First-principles data

Q: What does GGA-PBEsol give for YZrNb2Ge2 (space group P4mm, no. 99)?
A: The lowest zone-centre optic mode frequency (negative when imaginary) is 117.5 cm⁻¹, the phonon-limited basal-plane resistivity at 300 K is 31.10 μΩ cm, the ρc (phonon-limited, 300 K) is 43.41 μΩ cm, the electron-phonon coupling constant λ is 0.359 and the electronic mean free path at T = 300 K is 4.710 nm.

Q: What does Stillinger-Weber (force field) give for CdHgZn2Te4 (space group Cm, no. 8) (+1% uniaxial strain along [100])?
A: The lowest zone-centre optic mode frequency (negative when imaginary) is 47.47 cm⁻¹.

Task: estimate the GGA-PBEsol result for Mn4AlC (space group I422, no. 97).
Answer: lowest zone-centre optic mode frequency (negative when imaginary) 112.2 cm⁻¹

Q: What does r²SCAN give for BeZn3Te4 (space group I-42m, no. 121)?
A: The lowest zone-centre optic mode frequency (negative when imaginary) is 63.97 cm⁻¹, the mean electronic dielectric constant ε∞ is 7.603, the static refractive index n(0) averaged over directions is 2.757 and the Δn (ne − no) is -0.010.